1. magnesium nickel fluoride (MgNi<sub>2</sub>F<sub>6</sub>) [No. 162]: r2SCAN+U electron mass m* in the basal (ab) plane 33 m_e
2. magnesium nickel chloride (MgNi<sub>2</sub>Cl<sub>6</sub>) [No. 12]: r2SCAN+U+rVV10 hull distance 6 meV atom⁻¹, D<sub>calc</sub> 3.17 g/cm³
3. platinum copper silicide (Pt<sub>2</sub>CuSi<sub>4</sub>) [No. 9]: r²SCAN mean atoms-in-molecules (AIM) charge on Pt -1.61 e, mean atoms-in-molecules (AIM) charge on Cu 0.04 e, mean atoms-in-molecules (AIM) charge on Si 0.79 e
4. Y3Ru2Si4 [C2/m]: r²SCAN Ru–Si nearest-neighbor distance 2.34 Å, Y–Si nearest-neighbor distance 2.90 Å
5. NaBiCdO4 [Imma]: r²SCAN r2SCAN band gap without spin-orbit coupling 0.89 eV
6. yttrium silver silicide (Y<sub>2</sub>AgSi<sub>3</sub>) [No. 44]: r²SCAN reflectance (λ = 450 nm) 48 %, reflectance (λ = 550 nm) 46 %, reflectance (λ = 633 nm) 49 %, reflectance (λ = 650 nm) 50 %
7. ordered W<sub>0.5</sub>Mo<sub>0.5</sub>F<sub>3</sub> [No. 148]: r2SCAN+U 5d orbital population per W atom (occupied states) 3.8, centre of gravity of the occupied W 5d states with respect to the top of the valence band -2.40 eV, 4d orbital population per Mo atom (occupied states) 3.8, centre of gravity of the occupied Mo 4d states with respect to the top of the valence band -3.12 eV, 2p orbital population per F atom (occupied states) 5.6, centre of gravity of the occupied F 2p states with respect to the top of the valence band -5.40 eV
8. Sc-Ta-Ru compound Sc<sub>3</sub>TaRu<sub>4</sub> [No. 139]: r²SCAN ε<sub>2</sub>^inter(3 eV) 17, ε<sub>2</sub>^inter(5 eV) 14
9. La-Cu-Al-Sn compound La<sub>3</sub>CuAl<sub>3</sub>Sn<sub>2</sub> [No. 189]: r²SCAN ε<sub>2</sub>^inter(3 eV) 16, ε<sub>2</sub>^inter(5 eV) 6.8
10. Ta-Ni-Pt compound Ta<sub>2</sub>NiPt [No. 99]: r²SCAN mean atoms-in-molecules (AIM) charge on Ta 0.89 e, mean atoms-in-molecules (AIM) charge on Ni -0.52 e, mean atoms-in-molecules (AIM) charge on Pt -1.25 e
11. Pt2AuGa4 [C2/m]: r²SCAN ε<sub>2</sub>^inter(3 eV) 15, ε<sub>2</sub>^inter(5 eV) 6.2
12. hafnium palladium copper arsenide (Hf<sub>3</sub>Pd<sub>2</sub>Cu<sub>2</sub>As<sub>4</sub>) [No. 6]: r²SCAN atomic volume 17.4 Å³/atom
13. Cs3LaY2Se6 [C2/m]: r2SCAN+rVV10 conduction-band density-of-states effective mass 1.2 m_e, effective density of states in the conduction band at 300 K 3.4e+19 cm^-3, energy separation to the next conduction band 0.44 eV, effective mass of holes 0.95 m_e, effective hole mass for density of states calculations 1.7 m_e, effective DOS N<sub>v</sub> (T = 300 K) 5.5e+19 cm^-3
14. C<sub>18</sub>H<sub>16</sub>N<sub>14</sub>O<sub>2</sub>Zn [No. 2]: r2SCAN+rVV10 ratio of bulk to shear moduli (K/G) 3.05, longitudinal wave speed c<sub>L</sub> 4.83 km s⁻¹, S-wave velocity V<sub>S</sub> 2.31 km s⁻¹, Debye-averaged speed of sound 2.59 km s⁻¹, Θ<sub>D</sub> 369 K, minimum lattice thermal conductivity 1.2 W/(m K)
15. Nb-W-Cr compound NbW<sub>4</sub>Cr [No. 123]: r²SCAN bulk resistivity times mean free path along the axis where the product is largest 10.6 ×10⁻¹⁶ Ω m²
16. scandium palladium silicide (ScPd<sub>2</sub>Si<sub>3</sub>) [No. 12]: r²SCAN mean imaginary dielectric constant ε₂ due to interband transitions at wavelengths of 800 to 2500 nm 28
17. Ni<sub>3</sub>Sb<sub>2</sub>Se<sub>2</sub> [No. 12]: r²SCAN atomic volume 17.9 Å³/atom
18. thallium neodymium samarium selenide (Tl<sub>2</sub>NdSmSe<sub>4</sub>) [No. 10]: r2SCAN+rVV10 shifted to the HSE06 gap long-wavelength index of refraction 2.73, optical dielectric constant 7.48, refractive index at a wavelength of 589 nm 3.00, long-wavelength birefringence 0.048, optical birefringence at 589 nm 0.062, absorption threshold for vertical transitions at α = 1 μm⁻¹ 2.66 eV
19. Ba<sub>4</sub>SbTe<sub>2</sub>I [No. 10]: r2SCAN+rVV10 Ba–Sb nearest-neighbor distance 3.44 Å, Ba–Te nearest-neighbor distance 3.44 Å, Ba–I nearest-neighbor distance 3.57 Å
20. SrZr4Te8 [C2/m]: r2SCAN+rVV10 Sr 4d partial density of states at the Fermi level per eV per Sr atom 0.16, Zr 4d partial density of states at the Fermi level per eV per Zr atom 1.04, Te 5s partial density of states at the Fermi level per eV per Te atom 0.004, Te 5p partial density of states at the Fermi level per eV per Te atom 0.11
21. DyErY2N4 [P2/m]: r²SCAN VB1–VB2 splitting 0.00 eV
22. ZnBaOTe [No. 63]: HSE computed min. direct gap 2.55 eV, bandgap calculated with spin–orbit coupling (SOC) 2.21 eV, computed lowest direct bandgap including spin-orbit interaction 2.37 eV
23. Mg-Au-Al compound Mg<sub>8</sub>AuAl<sub>2</sub> [No. 71]: r²SCAN unscreened Drude plasma energy 5.26 eV, smallest principal Drude plasma energy ħω_p 5.01 eV, lowest plasmon excitation energy 11.66 eV, plasmonic quality factor −ε<sub>1</sub>/ε<sub>2</sub> at 633 nm 0.80, solar absorptance at zero transmittance 24 %, fraction of daylight transmitted by a 10-nm-thick film 13 %
24. scandium manganese aluminum carbide (Sc<sub>2</sub>MnAlC) [No. 123]: r²SCAN unsigned quadrupole coupling constant (QCC) of Mn 98.0 MHz, highest ν<sub>NQR</sub>(Mn) 29.4 MHz, electric field gradient V<sub>zz</sub> at Al -1.14 ×10²¹ V/m², η of the EFG at Al 0.00, unsigned quadrupole coupling constant (QCC) of Al 4.05 MHz, highest ν<sub>NQR</sub>(Al) 1.22 MHz